Pd2Te3S [P-3m1], species: S, start: crystal | r2SCAN+rVV10 (remark: the crystal is unstable) | mean energy to give off all its S as a solid: -0.16 eV per S atom